r2SCAN meta-GGA predicts that the (101) face of orthorhombic cobalt nickel silicide CoNiSi in Pnma, no. 62 has a specific surface energy of 2.10 J m⁻². r²SCAN+U predicts that tetragonal potassium sodium manganese fluoride K2NaMnF6 in I4/mmm, no. 139 (remark: the magnetic order is undecided) has a magnetic moment per atom of 0.40 μB/atom. r²SCAN+rVV10 gives Rb2PbO2 in P-1 a formation energy from the elements of -1.41 eV atom⁻¹. r²SCAN+rVV10 gives Zr3TaSe8 in R-3m a formation energy from the elements of -1.38 eV atom⁻¹.